Crystal & Space group & System & Theory & Result \\
\hline
triclinic SICl & P1 & - & DD-RSH-CAM & calculated minimum vertical band gap 3.212 eV \\
orthorhombic ZnSiAsP & I212121 & - & WC & calculated minimum vertical band gap 1.122 eV \\
rhombohedral MgCd3SeTe3 & R3m & +2.4% shear strain between [11-20] and [0001] & HSE & calculated minimum vertical band gap 1.629 eV; E_strain 0.780 meV atom⁻¹; τ_shear 0.314 GPa \\
monoclinic InScGe2O7 & C2 & - & r2SCAN0 & calculated minimum vertical band gap 5.901 eV \\
orthorhombic Ba2Ta2O7 & Imma & +2.4% shear strain between [001] and [010] & r²SCAN & calculated minimum vertical band gap 3.659 eV \\
ZrTiPtS6 & P3m1 & - & HSE06+D3(BJ) & calculated minimum vertical band gap 0.817 eV; reciprocal of the direction-averaged inverse hole effective mass 0.628 mₑ; G_Hill 39.06 GPa; aggregate Young's modulus Y (VRH) 94.24 GPa; elastic modulus C11 177.8 GPa; elastic modulus C12 41.19 GPa \\
rhombohedral NbGaF6 & R-3 & - & DD-RSH-CAM & calculated minimum vertical band gap 6.809 eV \\
triclinic SiGeO4 & P1 & +1% biaxial strain in the (100) plane & LAK & calculated minimum vertical band gap 5.226 eV \\